Simulation summary

formula	space group	method	magnitude of e²qQ/h at the As site [MHz]	frequency of the uppermost As NQR line [MHz]	EFG tensor eigenvalue Vzz for Se [×10²¹ V/m²]	quadrupole asymmetry parameter for selenium
ScAsSe	#62	r2SCAN	189	95.4	-3.34	0.88